crystal  case  method  remark  orders of magnitude in uptake-rate ratio, oxidized Cu over SiO<sub>2</sub>, at 150 °C  orders of magnitude in uptake-rate ratio, oxidized Cu over SiO<sub>2</sub>, at 250 °C  orders of magnitude in uptake-rate ratio, oxidized Cu over SiO<sub>2</sub>, at 350 °C
Cu<sub>2</sub>O(100) representing native copper oxide (bridging OH density 5.6 nm⁻²) versus a-SiO<sub>2</sub> (OH density 4.1 nm⁻²)  initial uptake of HfCl4 after the inhibitor trimethoxy(propyl)silane (100 Pa; a layer with a one-molecule gap in each cell wherever it stays), precursor at 10 Pa  transition-state theory on r2SCAN+rVV10 (no better than guessing on published processes)  this method missed its lab check on sticking probabilities; first steps on ideal surfaces, not a film's selectivity; one patch of a glass that a learned potential made; the slab has a lower form; this approach missed its lab check on selectivity  0.0  0.0  0.0